Simulation summary

## Al$_{4}$GaAs$_{5}$ (11$\bar{2}$0) (space group R3m)
r2SCAN+rVV10 results
ionization potential (IP): 5.62 eV